1. CCHCC(a) → CCHC(a) + C(a) on the rhodium (211) surface: harmonic transition-state theory on rev-vdW-DF2 (remark: this method missed its lab check on barriers) log10 k_fwd (s⁻¹) at 200 °C 3.8, log10 k_fwd (s⁻¹) at 300 °C 5.4, log10 k_fwd (s⁻¹) at 400 °C 6.6, log10 of the reverse rate coefficient in s⁻¹ per surface site at 300 °C, for unit coverages of the reacting species 0.2
2. reaction Mo(N(CH3)2)* + O* → Mo(CH3NCH2)* + OH* on Mo(321): harmonic transition-state theory on rev-vdW-DF2 (remark: this method missed its lab check on barriers) lg(k_f/s⁻¹) at 200 °C, site-normalised, unit coverages 0.5, lg(k_f/s⁻¹) at 300 °C, site-normalised, unit coverages 2.5, lg(k_f/s⁻¹) at 400 °C, site-normalised, unit coverages 4.0, log10 of the reverse rate coefficient in s⁻¹ per surface site at 300 °C, for unit coverages of the reacting species 2.8
3. dissociation of adsorbed AlCl₃I into adsorbed AlCl₂I and an adsorbed Cl atom on Al-terminated γ-TiAl(110): harmonic transition-state theory on optB88-vdW//rev-vdW-DF2 (remark: the same calculation in rev-vdW-DF2 missed its lab check on barriers; only an estimate, as no saddle converged) log10 k_fwd (s⁻¹) at 200 °C 5.1, log10 k_fwd (s⁻¹) at 300 °C 6.3, log10 k_fwd (s⁻¹) at 400 °C 7.2, log10 of the reverse rate coefficient in s⁻¹ per surface site at 300 °C, for unit coverages of the reacting species 2.9
4. the reaction SiH3SiH2SiH2* → SiH2SiH2* + SiH3* on Si-terminated C54-TiSi2(111): harmonic transition-state theory on rev-vdW-DF2 (remark: this method missed its lab check on barriers) log10 k_fwd (s⁻¹) at 200 °C 8.6, log10 k_fwd (s⁻¹) at 300 °C 9.3, log10 k_fwd (s⁻¹) at 400 °C 9.7, log10 of the reverse rate coefficient in s⁻¹ per surface site at 300 °C, for unit coverages of the reacting species 8.0
5. the reaction CoH(PF3)4* → Co(PF3)4* + H* on Al/Co-terminated CoAl(110) precovered with 1.9 PF3 per nm², 1.6 nm² cell: harmonic transition-state theory on r2SCAN+rVV10//rev-vdW-DF2 (remark: the same calculation in rev-vdW-DF2 missed its lab check on clean surfaces' barriers; the program warned about an electronic state; the slab's lower magnetic state isn't used; may be too fast, as any rise to the separated fragments isn't counted) log10 k_fwd (s⁻¹) at 200 °C 8.2, log10 k_fwd (s⁻¹) at 300 °C 9.1, log10 k_fwd (s⁻¹) at 400 °C 9.7, log10 of the reactive sticking probability at 300 °C, assuming no blocking by the layer -1.7
6. loss of one H atom from adsorbed CH₄ to the Ru(0001) surface, leaving CH₃* and H*, at an iodine precoverage of 5.9 atoms per nm², supercell area of 1.02 nm²: harmonic transition-state theory on rev-vdW-DF2 (remark: this method missed its lab check on clean surfaces' barriers) log10 k_fwd (s⁻¹) at 200 °C 3.5, log10 k_fwd (s⁻¹) at 300 °C 4.7, log10 k_fwd (s⁻¹) at 400 °C 5.5, log10 of the reverse rate coefficient in s⁻¹ per surface site at 300 °C, for unit coverages of the reacting species 9.3, log10 of the reactive sticking probability at 300 °C, assuming no blocking by the layer -5.8
7. reaction HCl* → Cl* + H* on Si-terminated tetragonal MoSi2(112) precovered with 4.8 Si per nm², supercell area of 1.24 nm²: harmonic transition-state theory on RPBE//rev-vdW-DF2 log10 k_fwd (s⁻¹) at 200 °C 11.2, log10 k_fwd (s⁻¹) at 300 °C 11.3, log10 k_fwd (s⁻¹) at 400 °C 11.3, base-10 logarithm of the reactive sticking coefficient at 300 °C -3.6
8. SiHOC(CH₃)(CHC(CH₃)(O))(a) fragmentation to SiOC(CH₃)(CHC(CH₃)(O))(a) + H(a) on (110)-oriented CsCl-type RuSi with Ru and Si in the terminating layer: harmonic transition-state theory on optB88-vdW//rev-vdW-DF2 (remark: the same calculation in rev-vdW-DF2 missed its lab check on barriers) log10 k_fwd (s⁻¹) at 200 °C 4.7, log10 k_fwd (s⁻¹) at 300 °C 6.4, log10 k_fwd (s⁻¹) at 400 °C 7.6, log10 of the reverse rate coefficient in s⁻¹ per surface site at 300 °C, for unit coverages of the reacting species 7.5
9. elementary step cyclo[CCH₂CH₂CHCCH₂CH₂CH]* + O* -> cyclo[CCH₂CH₂CHCCHCH₂CH]* + OH* on the Ir(111) surface: harmonic transition-state theory on rev-vdW-DF2 (remark: this method missed its lab check on barriers) lg(k_f/s⁻¹) at 200 °C, site-normalised, unit coverages 1.8, lg(k_f/s⁻¹) at 300 °C, site-normalised, unit coverages 3.8, lg(k_f/s⁻¹) at 400 °C, site-normalised, unit coverages 5.2, log10 of the reverse rate coefficient in s⁻¹ per surface site at 300 °C, for unit coverages of the reacting species 2.5
10. [Al(N(CH₃)₂)2(acac)](ad) → [Al(N(CH₃)₂)(acac)](ad) + N(CH₃)₂(ad) on IrAl(110) (Al/Ir termination), acac: acetylacetonate: harmonic transition-state theory on r2SCAN+rVV10//rev-vdW-DF2 (remark: the same calculation in rev-vdW-DF2 missed its lab check on barriers) log10 k_fwd (s⁻¹) at 200 °C 5.0, log10 k_fwd (s⁻¹) at 300 °C 6.5, log10 k_fwd (s⁻¹) at 400 °C 7.6, log10 of the reverse rate coefficient in s⁻¹ per surface site at 300 °C, for unit coverages of the reacting species 2.2, base-10 logarithm of the reactive sticking coefficient at 300 °C 0.0
11. reaction Al(CH3CH(CH2)CH3)2(N(CH3)2)* → Al(CH3CH(CH2)CH3)(N(CH3)2)* + CH3CH(CH2)CH3* on Al/Sc-terminated Al3Sc(111): harmonic transition-state theory on optB88-vdW//rev-vdW-DF2 (remark: the same calculation in rev-vdW-DF2 missed its lab check on barriers) log10 k_fwd (s⁻¹) at 200 °C 7.0, log10 k_fwd (s⁻¹) at 300 °C 8.1, log10 k_fwd (s⁻¹) at 400 °C 8.8, log10 of the reverse rate coefficient in s⁻¹ per surface site at 300 °C, for unit coverages of the reacting species 6.6, base-10 logarithm of the reactive sticking coefficient at 300 °C 0.0
12. the reaction SiHN(C(CH3)(NCH(CH3)2))(CH(CH3)2)* → SiN(C(CH3)(NCH(CH3)2))(CH(CH3)2)* + H* on Co(0001): harmonic transition-state theory on r2SCAN+rVV10//rev-vdW-DF2 (remark: the same calculation in rev-vdW-DF2 missed its lab check on barriers; its magnetic state may differ from rev-vdW-DF2's) log10 k_fwd (s⁻¹) at 200 °C 5.9, log10 k_fwd (s⁻¹) at 300 °C 7.0, log10 k_fwd (s⁻¹) at 400 °C 7.8, log10 of the reverse rate coefficient in s⁻¹ per surface site at 300 °C, for unit coverages of the reacting species 2.5
13. splitting of surface-bound HBr into adsorbed bromine and hydrogen atoms on Si-terminated NbSi₂(101̄2): harmonic transition-state theory on r2SCAN+rVV10//rev-vdW-DF2 (remark: the same calculation in rev-vdW-DF2 missed its lab check on barriers; the saddle is mainly another motion than the bond's breaking) log10 k_fwd (s⁻¹) at 200 °C 11.7, log10 k_fwd (s⁻¹) at 300 °C 11.8, log10 k_fwd (s⁻¹) at 400 °C 11.9, log10 of the reverse rate coefficient in s⁻¹ per surface site at 300 °C, for unit coverages of the reacting species -3.9, base-10 logarithm of the reactive sticking coefficient at 300 °C -0.5
14. reaction NO* → N* + O* on Ni/Si-terminated NiSi(010) (axes b < a < c): harmonic transition-state theory on optB88-vdW//rev-vdW-DF2 (remark: the same calculation in rev-vdW-DF2 missed its lab check on barriers) log10 k_fwd (s⁻¹) at 200 °C 11.4, log10 k_fwd (s⁻¹) at 300 °C 11.7, log10 k_fwd (s⁻¹) at 400 °C 12.0, log10 of the reverse rate coefficient in s⁻¹ per surface site at 300 °C, for unit coverages of the reacting species -15.5
15. AlH₂(N(CH₃)₃)(ads) → AlH(N(CH₃)₃)(ads) + H(ads) on Ni(111): harmonic transition-state theory on r2SCAN+rVV10//rev-vdW-DF2 (remark: the same calculation in rev-vdW-DF2 missed its lab check on barriers) log10 k_fwd (s⁻¹) at 200 °C 12.9, log10 k_fwd (s⁻¹) at 300 °C 13.0, log10 k_fwd (s⁻¹) at 400 °C 13.1, log10 of the reverse rate coefficient in s⁻¹ per surface site at 300 °C, for unit coverages of the reacting species 11.9
16. transfer of one hydrogen atom from adsorbed H₂O to the Mo/N-terminated β-Mo₂N(001) surface to leave adsorbed OH: harmonic transition-state theory on r2SCAN+rVV10//rev-vdW-DF2 (remark: the same calculation in rev-vdW-DF2 missed its lab check on barriers) log10 k_fwd (s⁻¹) at 200 °C 8.3, log10 k_fwd (s⁻¹) at 300 °C 9.1, log10 k_fwd (s⁻¹) at 400 °C 9.6, log10 of the reverse rate coefficient in s⁻¹ per surface site at 300 °C, for unit coverages of the reacting species 2.7, base-10 logarithm of the reactive sticking coefficient at 300 °C 0.0
17. reaction CH4* → CH3* + H* on Al-terminated θ-CuAl2(001) precovered with 4.1 CH3 per nm², supercell area of 1.46 nm²: harmonic transition-state theory on RPBE//rev-vdW-DF2 (remark: the surface itself rearranges) log10 k_fwd (s⁻¹) at 200 °C -6.2, log10 k_fwd (s⁻¹) at 300 °C -3.3, log10 k_fwd (s⁻¹) at 400 °C -1.3, log10 of the reverse rate coefficient in s⁻¹ per surface site at 300 °C, for unit coverages of the reacting species 3.1, log10 of the reactive sticking probability at 300 °C, assuming no blocking by the layer -15.6
18. bond scission of adsorbed AlHCl that gives AlCl* and H* on copper (111): harmonic transition-state theory on r2SCAN+rVV10//rev-vdW-DF2 (remark: the same calculation in rev-vdW-DF2 missed its lab check on barriers) log10 k_fwd (s⁻¹) at 200 °C 12.7, log10 k_fwd (s⁻¹) at 300 °C 12.8, log10 k_fwd (s⁻¹) at 400 °C 12.8, log10 of the reverse rate coefficient in s⁻¹ per surface site at 300 °C, for unit coverages of the reacting species 10.6
19. the reaction H2O* → OH* + H* on Pt(111): harmonic transition-state theory on r2SCAN+rVV10//rev-vdW-DF2 (remark: the same calculation in rev-vdW-DF2 missed its lab check on barriers) log10 k_fwd (s⁻¹) at 200 °C 3.4, log10 k_fwd (s⁻¹) at 300 °C 4.8, log10 k_fwd (s⁻¹) at 400 °C 5.8, log10 of the reverse rate coefficient in s⁻¹ per surface site at 300 °C, for unit coverages of the reacting species 9.2, base-10 logarithm of the reactive sticking coefficient at 300 °C -5.5
20. surface reaction CoCl₂(ads) + SiCl₃(ads) → CoCl(ads) + SiCl₄(ads) on Si-terminated CoSi₂(111): harmonic transition-state theory on optB88-vdW//rev-vdW-DF2 (remark: the same calculation in rev-vdW-DF2 missed its lab check on barriers; further bonds break past the saddle) lg(k_f/s⁻¹) at 200 °C, site-normalised, unit coverages 1.6, lg(k_f/s⁻¹) at 300 °C, site-normalised, unit coverages 3.6, lg(k_f/s⁻¹) at 400 °C, site-normalised, unit coverages 4.9, log10 of the reverse rate coefficient in s⁻¹ per surface site at 300 °C, for unit coverages of the reacting species 9.4
21. TiBr* → Ti* + Br* on the N,Ti-terminated (100) face of TiN: harmonic transition-state theory on optB88-vdW//rev-vdW-DF2 (remark: the same calculation in rev-vdW-DF2 missed its lab check on barriers) log10 k_fwd (s⁻¹) at 200 °C 2.3, log10 k_fwd (s⁻¹) at 300 °C 4.2, log10 k_fwd (s⁻¹) at 400 °C 5.4, log10 of the reverse rate coefficient in s⁻¹ per surface site at 300 °C, for unit coverages of the reacting species 13.1
22. bond scission of adsorbed COOH that gives COH* and O* on tungsten (110): harmonic transition-state theory on RPBE//rev-vdW-DF2 log10 k_fwd (s⁻¹) at 200 °C 10.7, log10 k_fwd (s⁻¹) at 300 °C 11.2, log10 k_fwd (s⁻¹) at 400 °C 11.5, log10 of the reverse rate coefficient in s⁻¹ per surface site at 300 °C, for unit coverages of the reacting species -3.8
23. Al–Cl bond cleavage (Al(N(CH₃)₂)3Cl* → Al(N(CH₃)₂)3* + Cl*) on the Al/Rh termination of RhAl(110): harmonic transition-state theory on RPBE//rev-vdW-DF2 log10 k_fwd (s⁻¹) at 200 °C 7.4, log10 k_fwd (s⁻¹) at 300 °C 8.5, log10 k_fwd (s⁻¹) at 400 °C 9.4, log10 of the reverse rate coefficient in s⁻¹ per surface site at 300 °C, for unit coverages of the reacting species 0.8
24. surface reaction CH₃NCH₂_ads → CH₃NCH_ads + H_ads on HfN(100), Hf/N termination: harmonic transition-state theory on rev-vdW-DF2 (remark: this method missed its lab check on barriers; the program warned about an electronic state) log10 k_fwd (s⁻¹) at 200 °C 6.7, log10 k_fwd (s⁻¹) at 300 °C 7.8, log10 k_fwd (s⁻¹) at 400 °C 8.6, log10 of the reverse rate coefficient in s⁻¹ per surface site at 300 °C, for unit coverages of the reacting species 8.1, base-10 logarithm of the reactive sticking coefficient at 300 °C 0.0
25. cyclo[CCHCHCHCH] ligand loss from Ni(cyclo[CCHCHCHCH])(NO)* to give Ni(NO)* and cyclo[CCHCHCHCH]* on Al/Ni-terminated NiAl(110): harmonic transition-state theory on r2SCAN+rVV10//rev-vdW-DF2 (remark: the same calculation in rev-vdW-DF2 missed its lab check on barriers; the barrier may be too low, as DFT didn't follow the whole path; DFT didn't follow the whole path) log10 k_fwd (s⁻¹) at 200 °C -4.6, log10 k_fwd (s⁻¹) at 300 °C -1.4, log10 k_fwd (s⁻¹) at 400 °C 0.8, log10 of the reverse rate coefficient in s⁻¹ per surface site at 300 °C, for unit coverages of the reacting species 4.9
26. the reaction Ta(NH2)I* + H* → Ta(NH2)* + HI* on N-terminated ε-TaN(10-11): harmonic transition-state theory on r2SCAN+rVV10//rev-vdW-DF2 (remark: the same calculation in rev-vdW-DF2 missed its lab check on barriers; only an estimate, as no saddle converged) lg(k_f/s⁻¹) at 200 °C, site-normalised, unit coverages -15.2, lg(k_f/s⁻¹) at 300 °C, site-normalised, unit coverages -10.1, lg(k_f/s⁻¹) at 400 °C, site-normalised, unit coverages -6.5, log10 of the reverse rate coefficient in s⁻¹ per surface site at 300 °C, for unit coverages of the reacting species 13.1
27. *SiClI₂ → *SiI₂ + *Cl on Mo₃Si(110) (Si-terminated): harmonic transition-state theory on optB88-vdW//rev-vdW-DF2 (remark: the same calculation in rev-vdW-DF2 missed its lab check on barriers) log10 k_fwd (s⁻¹) at 200 °C 6.3, log10 k_fwd (s⁻¹) at 300 °C 7.4, log10 k_fwd (s⁻¹) at 400 °C 8.2, log10 of the reverse rate coefficient in s⁻¹ per surface site at 300 °C, for unit coverages of the reacting species 9.0
28. surface reaction CHNH₂_ads → CHNH_ads + H_ads on Ti₅Si₃(0001), Si/Ti termination: harmonic transition-state theory on optB88-vdW//rev-vdW-DF2 (remark: the same calculation in rev-vdW-DF2 missed its lab check on barriers; the program warned about an electronic state) log10 k_fwd (s⁻¹) at 200 °C 1.9, log10 k_fwd (s⁻¹) at 300 °C 3.8, log10 k_fwd (s⁻¹) at 400 °C 5.2, log10 of the reverse rate coefficient in s⁻¹ per surface site at 300 °C, for unit coverages of the reacting species -12.1